First-principles data

PBEsol+DMFT gives a copper dopant on a cobalt site in CoIr₇ (Fm3̄m, #225) (1/4 substitution) a largest lasting moment of a d shell in the paramagnet of 1.020 μB and a largest instantaneous moment of a d shell of 1.719 μB. r2SCAN+SOC gives the (101̄1) facet of Cd₂Th (P6/mmm, #191) (thickness t = 13.3 Å) a work function of 3.61 eV. SOGGA11 predicts that SnSi₅CGe₅ (Pmm2, #25) has a density of states within about 0.4 eV of the Fermi level of 0.168 states/eV per atom. r²SCAN predicts that a neutral antimony interstitial in Bi₄Sb₂SeTe₈ (P3m1, #156) (45-site supercell, all Δμ = 0 relative to the elemental phases) (remark: doubtful: it includes the strain energy of another functional's geometry) has a defect formation energy of 2.56 eV.